Calculated properties

* Cr1 O8 S1 Se1 (Cm): rev-vdW-DF2 average nearest-neighbor distance at the 6-coordinate Cr site 1.935 angstrom
* Ag3 Cr1 F7 (Cm): PBEsol average nearest-neighbor distance at the 6-coordinate Cr site 1.847 angstrom